With PET-MAD-S 1.6 (machine-learned potential), we obtain for the neutral V_Sc defect (3-fold site) in Sc4BiAs2 (P21/m, No. 11) (28-atom cell, from the pure elements) a formation energy of 2.38 eV.
Calculations on the neutral Sr_i defect in Sr2PdCu4Sb3 (P-4m2, No. 115) (30-atom cell, from the pure elements) with DFT (r2SCAN) yield a formation energy of 3.12 eV.
Calculations on Ni substituting for Al in monoclinic AlNbO4 (C2/m) (1 in 6) with r2SCANh (remark: doubtful) yield a computed maximum gap around the Fermi energy of 2.127 eV.
Calculations on the (001) face of AgZn4 (Immm, No. 71) (6.8 Å film) with DFT (PBEsol) yield a DOS within ~0.2 eV of E_F of 0.342 states/eV per atom.
Calculations on FePtCu (Imm2, No. 44) with DFT (PBEsol) yield an average volume per atom of 12.8 Å^3/atom.
Calculations on a neutral Y interstitial in YGaAl2 (P4/mmm) (32-atom cell) with DFT (PBEsol) yield a DOS within ~0.4 eV of E_F of 0.421 states/eV per atom.
Calculations on Cd3NiAu2 (P4/mmm) with MS0 yield a DOS within ~0.4 eV of E_F of 0.388 states/eV per atom.
Calculations on a neutral Pt vacancy in PtCu6Zn (P4/mmm) (32-atom cell, from the pure elements) with DFT (PBEsol) yield a formation energy of 2.11 eV.
Calculations on the (10-10) face of RhNiP (P-62m, No. 189) (15.3 Å film) with r2SCAN+rVV10 yield a DOS within ~0.2 eV of E_F of 0.511 states/eV per atom.
Calculations on the (100) face of HfZr2Ga2 (P4/mbm, No. 127) (10.8 Å film) with hybrid DFT (HSE06) yield a computed band-gap energy of 0.00 eV.
Calculations on the (001) face of Gd2SCl4 (C2/c, No. 15) (3.4 Å film) with DFT (PBEsol) yield an ionization potential of 5.92 eV.
Calculations on the Sn_Mg defect in MgCu3Ga2 (P63/mmc, No. 194) (1 in 6) with hybrid DFT (HSE06) yield a DOS within ~0.4 eV of E_F of 0.258 states/eV per atom.